Computed values

Crystal & Symmetry & Case & Method & Remark & Result \\
\hline
HfGe2 & - & (100) film, about 8 Å thick & DFT-r2SCAN & - & electronic density of states near the Fermi level (within about 0.2 eV) 0.607 states/eV per atom \\
(010) TaPt2Se3Te3 surface & Cm, #8 & 5.8 Å film & SOGGA & - & electronic density of states near the Fermi level (within about 0.2 eV) 0.516 states/eV per atom \\
(100) Ca5LaN4 surface & C2/m, #12 & 7.6 Å film & DFT (LDA) & - & electronic density of states near the Fermi level (within about 0.2 eV) 0.469 states/eV per atom \\
Zr2AgAl2 & P4/mbm & - & DFT-PBEsol & - & electronic density of states near the Fermi level (within about 0.2 eV) 0.448 states/eV per atom; arithmetic mean of the Voigt and Reuss shear moduli 73.29 GPa; aggregate Young's modulus Y (VRH) 181.3 GPa; C11 188.8 GPa; C12 85.61 GPa; C13 79.21 GPa \\
HfB (hafnium monoboride) & Cmcm, #63 & (001) facet, 11.2 Å film & TASK & - & electronic density of states near the Fermi level (within about 0.2 eV) 0.436 states/eV per atom \\
Mg4La5Al & P4/mmm, #123 & - & BLYP & - & electronic density of states near the Fermi level (within about 0.2 eV) 1.017 states/eV per atom \\
(10-10) Eu2PBr surface & R-3m, #166 & 3.6 Å film & DFT-HSE06 & doubtful & electronic density of states near the Fermi level (within about 0.2 eV) 0.312 states/eV per atom \\
Al (aluminium) & I4/mmm, #139 & (110) facet, 22.0 Å film & DFT-PBEsol & doubtful & electronic density of states near the Fermi level (within about 0.2 eV) 0.481 states/eV per atom \\
BaMnFeP2 & I-4m2 & - & BEEF-vdW & doubtful & electronic density of states near the Fermi level (within about 0.2 eV) 0.625 states/eV per atom; near-EF spin polarization 48.80 %; maximum atom-resolved spin moment 2.935 μ_B \\
ZrMnPt2 & - & (100) film, about 8 Å thick, with Ti for the outermost Mn & DFT-HSE06 & - & electronic density of states near the Fermi level (within about 0.2 eV) 0.487 states/eV per atom; near-EF spin polarization -1.02 %; maximum atom-resolved spin moment 4.176 μ_B \\
(010) MnCo2 surface & Cmcm, #63 & 6.3 Å film & DFT-HSE06 & - & electronic density of states near the Fermi level (within about 0.2 eV) 0.235 states/eV per atom; near-EF spin polarization -10.01 %; maximum atom-resolved spin moment 3.753 μ_B \\
(101) Fe8Si surface & I4/mmm, #139 & 6.2 Å film & DFT-HSE06 & - & electronic density of states near the Fermi level (within about 0.2 eV) 0.338 states/eV per atom; near-EF spin polarization -11.54 %; maximum atom-resolved spin moment 3.154 μ_B \\
(11-20) Rh3Cu surface & P-6m2, #187 & 5.3 Å film & DFT-r2SCAN & - & electronic density of states near the Fermi level (within about 0.2 eV) 1.611 states/eV per atom \\
(110) CrMn2Ga surface & P4/mmm, #123 & 8.0 Å film & DFT-r2SCAN & doubtful & electronic density of states near the Fermi level (within about 0.2 eV) 0.688 states/eV per atom; near-EF spin polarization -29.66 %; maximum atom-resolved spin moment 3.993 μ_B \\
(100) Co2PtSi2 surface & P4/mbm, #127 & 16.5 Å film & r2SCAN-L & doubtful: a missing or small moment may come from starting with too little spin, or none & electronic density of states near the Fermi level (within about 0.2 eV) 0.704 states/eV per atom \\
(10-11) MnSn surface & P6/mmm, #191 & 7.4 Å film & optB86b-vdW & - & electronic density of states near the Fermi level (within about 0.2 eV) 0.893 states/eV per atom; near-EF spin polarization -40.81 %; maximum atom-resolved spin moment 3.532 μ_B \\
V8Ni & I4/mmm, #139 & - & DFT-r2SCAN & - & electronic density of states near the Fermi level (within about 0.2 eV) 0.970 states/eV per atom; arithmetic mean of the Voigt and Reuss shear moduli 57.27 GPa; aggregate Young's modulus Y (VRH) 156.8 GPa; C11 306.6 GPa; C12 152.4 GPa; C13 145.8 GPa \\
(010) Cu2NiO3 surface & Pmmn, #59 & 14.0 Å film & DFT (LDA) & not the ground state & electronic density of states near the Fermi level (within about 0.2 eV) 0.820 states/eV per atom; near-EF spin polarization 5.19 %; maximum atom-resolved spin moment 1.017 μ_B \\
(110) CoNiAs surface & F-43m, #216 & 3.8 Å film & DFT-r2SCAN & - & electronic density of states near the Fermi level (within about 0.2 eV) 0.799 states/eV per atom \\
Y2NiP & Amm2 & - & DFT-PBEsol & - & electronic density of states near the Fermi level (within about 0.2 eV) 0.865 states/eV per atom; avg. Fermi velocity vF 2.227 10⁵ m/s; arithmetic mean of the Voigt and Reuss shear moduli 55.80 GPa; aggregate Young's modulus Y (VRH) 140.1 GPa; ν (Hill average) 0.255; polycrystalline longitudinal sound velocity 5.470 km s⁻¹ \\
(010) PtNi2Ag3O6 surface & C2/m, #12 & 4.5 Å film & DFT-r2SCAN & - & electronic density of states near the Fermi level (within about 0.2 eV) 0.578 states/eV per atom; near-EF spin polarization 56.76 %; maximum atom-resolved spin moment 1.343 μ_B \\
Nb3Br8 & P-3m1 & sheet, 1 layer & HSE06+D3(BJ) & - & electronic density of states near the Fermi level (within about 0.2 eV) 0.500 states/eV per atom \\
(10-10) CoAl6Ge2 surface & P-62m, #189 & 17.2 Å film & r2SCAN+rVV10 & - & electronic density of states near the Fermi level (within about 0.2 eV) 0.264 states/eV per atom \\
(110) CaNiIn4 surface & Cmcm, #63 & 12.7 Å film & DFT-r2SCAN & - & electronic density of states near the Fermi level (within about 0.2 eV) 0.448 states/eV per atom \\